First-principles data

compound  symmetry  system  theory  result
Al  I4/mmm  -  LDA  near-Fermi-level density of states (DOS, window half-width ≈ 0.4 eV) 0.385 states/eV per atom; highest Γ-point phonon frequency of the simulation cell 361.6 cm⁻¹
monoclinic ordered Sn0.25Ge0.375Si0.375  Cm, monoclinic  +1.2% uniaxial strain along [100]  LDA  near-Fermi-level density of states (DOS, window half-width ≈ 0.4 eV) 0.060 states/eV per atom
cubic AlFe3H  Pm-3m, cubic  spins ferromagnetic  PW91  near-Fermi-level density of states (DOS, window half-width ≈ 0.4 eV) 0.740 states/eV per atom; degree of spin polarisation around E_F -63.26 %; largest atomic spin magnetic moment 2.086 μ_B
hexagonal ZrMg4Ca  P-6m2, hexagonal  -  GGA-PBE  near-Fermi-level density of states (DOS, window half-width ≈ 0.4 eV) 0.983 states/eV per atom